Computed values

At the HSE06@PBE level, ordered Mo0.5W0.5O3 in P4mm, #99 (+2.25% biaxial strain in the (001) plane) shows a calculated smallest direct gap of 1.762 eV.